According to optB88-vdW//rev-vdW-DF2, SiH2N(CH3)2* → N(CH3)2* + SiH2* on hex. MoSi2(10-11) (Si-term.) (remark: not checked against measurements; the surface itself rearranges) has a ΔE_r (each adsorbed species calculated separately) of 0.00 eV.
According to DFT (PBEsol), a single Rh adatom at a B-type step on Rh(111) with In in every other edge site (remark: the same calculation in r2SCAN+rVV10 missed its lab check on metal adatoms; the adatom is metastable, as it's lower once it enters or rearranges the surface; the added element's arrangement is assumed) has an E_ads(step foot) relative to the gas-phase atom (negative = exothermic) of -5.893 eV.
At the PBE0-D3(BJ) level, the gas-phase reaction SiH3(NEt2) → SiH(NEt2) + H2 shows a transition-state imaginary wavenumber (magnitude) of 1222 cm^-1, a shortest Si-H distance in the transition state (breaking bond) of 1.524 Å, a longest Si-H distance in the transition state (breaking bond) of 1.685 Å and an internuclear distance of the partially formed H-H bond in the activated complex of 1.163 Å.
According to DFT (r2SCAN), the 14 O atoms (those within 4 Å of the defect) at an O vacancy holding one H (charge +1; as H on metal; the missing O was bonded to 2 In and 2 Zn; nearest metals Zn at 1.8 Å, Zn at 1.9 Å, In at 2.0 Å, In at 2.6 Å and In at 3.7 Å) in amorphous In-Ga-Zn oxide (In:Ga:Zn = 4:2:3) (remark: not checked against measurements; a learned potential made the glass; without the cell's charged background, about 0.2 eV higher per unit of positive charge) has an average initial-state O 1s core-level binding energy shift relative to the same atoms in the defect-free structure of 0.16 eV.
According to r2SCAN on r2SCAN+rVV10 geometries, a surface Si atom (bonded to H and 2 Si, and to S of the adsorbate; 0.1 Å above the adsorbate-free surface's top heavy atom; one of 2 alike) beside adsorbed atomic S on H-terminated Si(100)-(2×1) (one H per dimer atom) (surface coverage 0.85 nm⁻²) (remark: a bond of the surface opens) has a net Bader charge of the silicon atom in the ground state of 1.30 e and a q_Bader(Si) with the core hole (hole charge included) of -0.02 e.
According to PBEsol (partly with r2SCAN force constants) + T-matrix and Boltzmann transport, interstitial Fe in wurtzite AlN in P63mc (charge +2, no free-carrier scattering, 1e20 defects/cm³, averaged over directions) (remark: the same calculation in r2SCAN missed its lab check on dopants that give free carriers; the defect's scattering is probably a little low) has a relative lowering of the 300 K lattice thermal conductivity of 51 % and an added lattice thermal resistivity Δ(1/κ_L) at 300 K of 3.3 m K/kW.
At the ωB97M-V//PBE0-D3(BJ) level, the gas-phase reaction Lu(OEt)3 → Lu(OEt)2 + OEt (remark: not checked against measurements) shows a ΔH_diss(298 K) of the bond of 443.3 kJ/mol, a ΔG_r at 298 K and 1 bar of 398 kJ/mol, a ΔG_r at 500 K and 1 bar of 364 kJ/mol and a ΔG_r at 700 K and 1 bar of 330 kJ/mol.
According to ωB97M-V//r2SCAN+rVV10, adsorbed HCl on the hydroxylated (001) surface of monoclinic HfO2, with 7.6 bridging OH groups per nm² (coverage 0.95 per nm², reacted: split into Cl (on Hf) and H (on O), 1 Cl-H bond opened) (remark: not checked against measurements; other products may be lower) has an E_ads for reactive adsorption from the gas phase (negative if exothermic) of -1.63 eV.